Within DFT (r2SCAN), Al substituting for Ge in Ni7Ge (Fm-3m) (1 in 4) is found to have a density of states within about 0.4 eV of the Fermi level of 0.937 states/eV per atom, a spin polarisation near the Fermi level of -60.60 % and a largest spin moment on one atom of 0.796 μB.
NiTa (P4/nmm) was studied in DFT (r2SCAN), where its density of states within about 0.4 eV of the Fermi level equals 0.505 states/eV per atom.
As$_{3}$Ba$_{5}$ (P6$_{3}$/mcm) was studied in DFT (r2SCAN), where its density of states within about 0.4 eV of the Fermi level equals 0.343 states/eV per atom.
Within DFT (PBEsol), Ga$_{2}$IrTi$_{5}$ (I4/mmm) is found to have a density of states within about 0.4 eV of the Fermi level of 0.829 states/eV per atom.
Hg substituting for Ga (10-fold site) in La3Ga3Al8 (Immm) (1 in 9) was studied in DFT (r2SCAN), where its density of states within about 0.4 eV of the Fermi level equals 0.307 states/eV per atom.
Within rMS-RPBEl, Ni$_{2}$SnYb (Pm-3m) is found to have a density of states within about 0.4 eV of the Fermi level of 0.629 states/eV per atom.
Within DFT (PBEsol), Fe incorporated on the Mn sublattice in Hf$_{2}$MnRh (P4/mmm) (1 of 8 replaced) is found to have a density of states within about 0.4 eV of the Fermi level of 0.478 states/eV per atom.
Within hybrid DFT (HSE06), Al$_{27}$Cu$_{2}$Ni$_{16}$ (R3m) (widely separated impurity pair) is found to have a density of states within about 0.4 eV of the Fermi level of 0.201 states/eV per atom.
Within r²SCAN+SOC, a neutral La-site vacancy (next to 5 Ge and 2 Pd) in Ge$_{3}$La$_{3}$Pd (Imm2) (cell size N$_{atoms}$ = 35) is found to have a density of states within about 0.4 eV of the Fermi level of 0.646 states/eV per atom.
Within BEEF-vdW, a neutral In-site vacancy in In$_{2}$MgRh (Cmcm) (cell size N$_{atoms}$ = 24) is found to have a density of states within about 0.4 eV of the Fermi level of 0.403 states/eV per atom.
Within r²SCAN+SOC, a neutral Pt-site vacancy (site 2 of 3) in Pt$_{5}$W (Cmmm) (cell size N$_{atoms}$ = 36) is found to have a density of states within about 0.4 eV of the Fermi level of 0.781 states/eV per atom.
A neutral Pd-site vacancy (3-fold site) in Pd$_{5}$S$_{2}$ (P-1) (cell size N$_{atoms}$ = 28) was studied in DFT (PBEsol), where its density of states within about 0.4 eV of the Fermi level equals 0.616 states/eV per atom.